First-principles data

1. Na2Li4InSb (sodium lithium indium antimonide) (R-3m), (10-10) surface, film 4.2 angstroms in thickness: PBEsol near-Fermi-level density of states (DOS, window half-width ≈ 0.2 eV) 0.300 states/eV per atom
2. W-Mo compound W2Mo5, thin film exposing the (001) face, film thickness ~10 Å, {411}-oriented with respect to the parent cubic axes, Nb in place of the outermost Mo: optB88-vdW electron work function 3.7 eV
3. Li2HOI (Pnma), (001) surface, film 13.0 angstroms in thickness: r2SCAN E_vac − E_VBM 6.1 eV
4. ordered WS1.25Se0.75 (Cm), freestanding sheet, thickness of 2 layers: PBE+D3(BJ) (remark: doubtful) conduction band minimum below the vacuum level 3.4 eV
5. BN (F-43m), As substituting for N, 1 in 27: LDA theoretical widest DOS gap near the Fermi level E_F 3.215 eV, theoretical ε(lowest unoccupied) − ε(highest occupied) 3.215 eV [experiment: undoped BN (cubic, F-43m): band gap 6.4 eV]
6. ordered GaP0.5Sb0.5 (Pmn21), (100) surface, film 4.1 angstroms in thickness: PBE theoretical direct band gap 1.613 eV
7. Ti2NbCo8Al (Pmm2): PBEsol cell length a 4.636 angstrom, lattice parameter b 4.639 angstrom, c-axis length 6.568 angstrom
8. Co3Pt2Cu3 (P-4m2), Ag substituting for Pt (next to 8 Co and 4 Cu), 12.5% Ag: PBEsol cell length a 3.647 angstrom, c-axis length 7.271 angstrom, ⟨d⟩ from the doped site to its 12 NNs 2.582 angstrom, change in average atomic volume 0.230 %
9. Pd-Au compound PdAu (R-3m), Pt_{Au}, -0.5% biaxial strain in the (0001) plane (cubic {111}), 1 in 16 substituted: PET-OMat-S (machine-learned potential) substitutional energy 0.3 eV
10. ordered Hf0.5Ti0.5O2 (P-421m): PBE theoretical electronic band gap 2.3 eV [experiment: Hf0.5Ti0.5O2 (orthorhombic, Pbcn): optical gap 3.42 eV (film, as deposited, indirect allowed transition, XPS Hf:Ti 0.48:0.52, optical absorption)]
11. ordered MoS0.5Se1.5 (P-3m1), S_{Mo}^{0} (next to 3 S and 3 Se), 36-atom host supercell, chemical potentials taken from the elemental phases: LDA (remark: doubtful: it includes the strain energy of another functional's geometry) formation energy E_f 5.5 eV
12. HfPtSi (hafnium platinum silicide) (F-43m), Si_{i}^{0}, 24 atoms per supercell: PBE largest host-atom relaxation distance 0.292 angstrom
13. ordered Sr0.5Ca0.5F2 (R-3m): PBEsol theoretical direct band gap 7.091 eV
14. ordered Zr0.5Ti0.5N (R-3m), (10-10) surface, film 5.4 angstroms in thickness: PBE surface formation energy 2.5 J/m²
15. HfZr3C2N2 (Cmmm): PET-MAD-S 1.6 (machine-learned potential) E_form -1.6 eV/atom
16. chalcopyrite AgGaS2, (110) surface, film 12.0 angstroms in thickness: PBE+D3(BJ) E_vac − E_VBM 5.9 eV